Crystal	Space group	Method	Remark	Magnetic moment per atom [μB per atom]
monoclinic Na3AgMgTeO6	C2, No. 5	r²SCAN	-	0.00
tetragonal ordered Hf0.5Ti2.5Te	P-4m2, No. 115	r2SCAN+rVV10	the magnetic order is undecided	0.00
rhombohedral Hg6Cd	R-3, No. 148	LDA	-	0.00
Tc7C	R-3	r²SCAN	-	0.00
monoclinic zirconium vanadate	C2/c, No. 15	r²SCAN	-	0.00
Mg2TiON2	P-3m1	r²SCAN	-	0.00
monoclinic Y9HgTaWMo4O32	P2, No. 3	PBEsol	-	0.00
tetragonal HgZn4Si5As10	I-4, No. 82	r2SCANh	-	0.00
tetragonal CuAl3P2Se2	P-4m2, No. 115	r2SCAN+rVV10	-	0.00
rhombohedral Tl2CuMgScTe4	R3m, No. 160	r²SCAN	-	0.00
SrAl5Si	P4/mmm	r²SCAN	-	0.00
MgAl3SiP5	C2221	r2SCAN+rVV10	-	0.00
Zr5BC4	I4/m	r²SCAN	-	0.00
rhombohedral Ge2Te3	R-3m, No. 166	rev-vdW-DF2	-	0.00
ZrOS	Pnma	HSE06	-	0.00
triclinic Hg4Ga2Te6IBr	P1, No. 1	r2SCAN+rVV10	-	0.00